DFT results

[MACE-MPA-0 (machine-learned potential)] Sc4PdAu2Ga (R-3m): cell volume per atom = 19.3 Å3/atom